Calculated properties

Calculations on RbHg2InTe4 [I222] with r2SCAN+D3(BJ)+SOC yield a computed band gap of 1.46 eV.